DFT results

A15 V3Sn (Pm-3n), -1.5% uniaxial strain along [110]
functional: r²SCAN
average DOS within approximately ±0.2 eV of the Fermi level: 1.388 states/eV per atom
ΔE vs. the undeformed cell: 0.890 meV/atom
uniaxial stress (tension positive): -0.945 GPa

GeSiSn2 (Pmm2, No. 25), +0.75% biaxial strain in the (001) plane
functional: AM05
average DOS within approximately ±0.2 eV of the Fermi level: 0.065 states/eV per atom
ΔE vs. the undeformed cell: 0.882 meV/atom
direction-averaged in-plane stress σip (positive for tension): 0.667 GPa

NiAlGe (F-43m), +2.4% uniaxial strain along [110]
functional: HSE
average DOS within approximately ±0.2 eV of the Fermi level: 0.271 states/eV per atom
mean Fermi speed: 11.02 10⁵ m/s
ΔE vs. the undeformed cell: 3.543 meV/atom
uniaxial stress (tension positive): 3.873 GPa

C4Si2TaW (P3m1, No. 156)
functional: r²SCAN
average DOS within approximately ±0.2 eV of the Fermi level: 0.359 states/eV per atom

HfLu2N3 (P-3m1, No. 164)
functional: HSE
average DOS within approximately ±0.2 eV of the Fermi level: 0.143 states/eV per atom
isotropic shear modulus μ (Hill approximation): 170.3 GPa
Young's modulus (Voigt–Reuss–Hill average): 405.1 GPa
single-crystal elastic constant C11: 441.4 GPa
single-crystal elastic constant C12: 104.7 GPa
single-crystal elastic constant C13: 107.3 GPa

InMg2Zn (Cmmm, No. 65)
functional: r²SCAN
remark: doubtful
average DOS within approximately ±0.2 eV of the Fermi level: 0.307 states/eV per atom

MnO6Sn2Zn (R3, No. 146)
functional: LDA
average DOS within approximately ±0.2 eV of the Fermi level: 0.221 states/eV per atom
spin polarisation near the Fermi level: 97.82 %
highest spin moment of any atom: 4.407 μ_B

AgBa2Zn3 (R-3m, No. 166)
functional: GGA-PBEsol
average DOS within approximately ±0.2 eV of the Fermi level: 0.880 states/eV per atom
isotropic shear modulus μ (Hill approximation): 10.20 GPa
Young's modulus (Voigt–Reuss–Hill average): 28.14 GPa
single-crystal elastic constant C11: 47.64 GPa
single-crystal elastic constant C12: 34.19 GPa
single-crystal elastic constant C13: 33.34 GPa

AsB4N2P (P3m1, No. 156), at 12 GPa
functional: WC
average DOS within approximately ±0.2 eV of the Fermi level: 0.074 states/eV per atom

AgMg2Pd (Fm-3m, No. 225)
functional: GGA-PBEsol
average DOS within approximately ±0.2 eV of the Fermi level: 0.327 states/eV per atom
mean Fermi speed: 11.06 10⁵ m/s
isotropically averaged Drude plasma energy: 8.148 eV
mean ρ0 × λ over crystal directions: 8.490 10⁻¹⁶ Ω m²

AlLa2Zn3 (Cm, No. 8)
functional: GGA-PBEsol
average DOS within approximately ±0.2 eV of the Fermi level: 0.625 states/eV per atom
isotropic shear modulus μ (Hill approximation): 32.33 GPa
Young's modulus (Voigt–Reuss–Hill average): 81.08 GPa
isotropically averaged Drude plasma energy: 3.382 eV
mean ρ0 × λ over crystal directions: 17.97 10⁻¹⁶ Ω m²
isotropic Poisson ratio (VRH): 0.254

AgCu2SbTe4 (I-42m), on the lattice of AgCu2AsTe4
functional: r²SCAN
average DOS within approximately ±0.2 eV of the Fermi level: 0.120 states/eV per atom

Se4Sn2Te2Ti (C2/m, No. 12)
functional: HISS
average DOS within approximately ±0.2 eV of the Fermi level: 0.237 states/eV per atom

Cu2GeSiSr2 (P4mm, No. 99)
functional: HISS
average DOS within approximately ±0.2 eV of the Fermi level: 0.382 states/eV per atom

Mo2IrRh (P4/mmm), +0.8% biaxial strain in the (001) plane
functional: MS2
average DOS within approximately ±0.2 eV of the Fermi level: 0.502 states/eV per atom
mean Fermi speed: 7.068 10⁵ m/s
ΔE vs. the undeformed cell: 3.012 meV/atom
direction-averaged in-plane stress σip (positive for tension): 4.586 GPa

Al2Au2CuSc2Zn (P-4m2, No. 115)
functional: WC
average DOS within approximately ±0.2 eV of the Fermi level: 0.241 states/eV per atom

AlLu2Pt2 (Immm, No. 71), on the lattice of Lu2Ni2Al
functional: optB88-vdW
average DOS within approximately ±0.2 eV of the Fermi level: 0.612 states/eV per atom

AlCuNiTi (F-43m, No. 216), +1% biaxial strain in the (001) plane
functional: LDA
average DOS within approximately ±0.2 eV of the Fermi level: 0.523 states/eV per atom
mean Fermi speed: 3.104 10⁵ m/s

BIn2LaPt2 (P4/mmm, No. 123)
functional: vdW-DF-cx
average DOS within approximately ±0.2 eV of the Fermi level: 0.610 states/eV per atom

vanadium (Fddd, No. 70)
functional: LDA
average DOS within approximately ±0.2 eV of the Fermi level: 1.343 states/eV per atom
mean Fermi speed: 3.936 10⁵ m/s

As2CuSn (I-42d, No. 122)
functional: LDA
average DOS within approximately ±0.2 eV of the Fermi level: 0.508 states/eV per atom

AgO3Ru (Pmmm, No. 47)
functional: r²SCAN
average DOS within approximately ±0.2 eV of the Fermi level: 0.503 states/eV per atom

AgNi2S4V (P-42m, No. 111)
functional: LDA
average DOS within approximately ±0.2 eV of the Fermi level: 0.788 states/eV per atom
spin polarisation near the Fermi level: -54.01 %
highest spin moment of any atom: 0.540 μ_B

Ag3CdPt6 (Pm, No. 6), +2.25% biaxial strain in the (010) plane
functional: HSE12s
average DOS within approximately ±0.2 eV of the Fermi level: 0.423 states/eV per atom
direction-averaged in-plane stress σip (positive for tension): 6.965 GPa

AlLi2Zn3 (R-3m, No. 166)
functional: GGA-PBEsol
average DOS within approximately ±0.2 eV of the Fermi level: 0.272 states/eV per atom
isotropic shear modulus μ (Hill approximation): 43.87 GPa
Young's modulus (Voigt–Reuss–Hill average): 105.0 GPa
single-crystal elastic constant C11: 119.3 GPa
single-crystal elastic constant C12: 31.42 GPa
single-crystal elastic constant C13: 19.27 GPa

CoLa2NiRh2 (C2/m, No. 12)
functional: r²SCAN+SOC
average DOS within approximately ±0.2 eV of the Fermi level: 0.723 states/eV per atom

NbRbSe3 (Cmc21, No. 36), on the lattice of RbNbS3
functional: BLYP
average DOS within approximately ±0.2 eV of the Fermi level: 0.240 states/eV per atom

In3NAs2 (P3m1), -1.5% uniaxial strain along [0001]
functional: optB88-vdW
average DOS within approximately ±0.2 eV of the Fermi level: 0.124 states/eV per atom

Ag3BiS4 (C2/m, No. 12)
functional: r²SCAN
average DOS within approximately ±0.2 eV of the Fermi level: 0.375 states/eV per atom

Cr3Bi2 (R-3m)
functional: r²SCAN
average DOS within approximately ±0.2 eV of the Fermi level: 0.654 states/eV per atom

Au2MgSr (P4/mmm, No. 123)
functional: r²SCAN
average DOS within approximately ±0.2 eV of the Fermi level: 0.439 states/eV per atom
isotropically averaged Drude plasma energy: 6.420 eV
in-plane Drude plasma frequency: 6.542 eV
Drude plasma energy ħω_p along the c axis: 6.167 eV
mean ρ0 × λ over crystal directions: 11.29 10⁻¹⁶ Ω m²
product of resistivity and electron mean free path in the ab plane: 11.36 10⁻¹⁶ Ω m²

La2Ni2I (P-6m2)
functional: SCAN
average DOS within approximately ±0.2 eV of the Fermi level: 0.961 states/eV per atom